Computed values

Q: What does DFT-HSE06 give for C_O with an additional H near the a-SiO2/a-InGaZnO4 interface, model 2 (6.6 Å into the amorphous InGaZnO4 from interface 1) (remark: one site in one model; includes a wider rearrangement of the stack; an unsure charge correction; the passivant doesn't stay bonded at the defect; its depth differs with its charge; not checked against measurements)?
A: The binding energy (positive if bound) relative to interstitial H 5.0 Å into the amorphous InGaZnO4, Fermi level at the VBM of amorphous InGaZnO4 is 0.42 eV.